Simulation summary

Within r²SCAN+rVV10, C$_8$H$_6$FNO [P2$_1$, monoclinic] is found to have a ∂E$_g$/∂p of -188 meV/GPa, a calculated band gap volume deformation potential of 2.34 eV, a calculated a$_V$ (lowest direct gap) of 2.33 eV and a bulk modulus of elasticity of 12.5 GPa.
Within r²SCAN+rVV10, C$_6$H$_6$FeN$_3$O$_2$S [P$\bar{1}$, triclinic] is found to have a calculated min. direct gap of 1.72 eV.